Computed values

compound	space group	system	method	result
Bi₂CdPb	I4̄2d, no. 122	-	MS-B86bl	volume per atom 40 Å3/atom
NiPd₂Ta	P4/mmm, no. 123	-3.6% biaxial strain in the (001) plane, other dimensions held	WC	electronic DOS in a window of about ±0.2 eV centered on the Fermi energy 1.620 states/eV per atom; average Fermi velocity 1.909 10⁵ m/s; maximum local spin moment 0.000 Bohr magnetons; spin polarization near the Fermi level 5.45 %